{"formula": "NaCl-type ThS", "case": "(110) facet, slab thickness = 10.0 Å", "xc": "DFT-LDA", "γ_surf [J/m²]": 1.6}